Calculated properties

- a-InGaZnO₄ (low density, 5.53 g/cc), interstitial H (charge 0; as H on metal; nearest metals In at 2.1 Å, In at 2.7 Å, In at 2.8 Å, Zn at 3.0 Å and In at 3.4 Å): LAK on r²SCAN geometries (remark: not checked against measurements; a learned potential made the glass; this form is never the stable one in HSE06) standard deviation σ of the entire In, Ga and H hyperfine pattern in ESR 33.7 mT, rms EPR linewidth ΔB_rms (whole pattern, In, Ga and H hyperfine structure, top-contributing nucleus left out) 22.1 mT, spin participation ratio (as a fraction of a cell of about 170 atoms) 0.018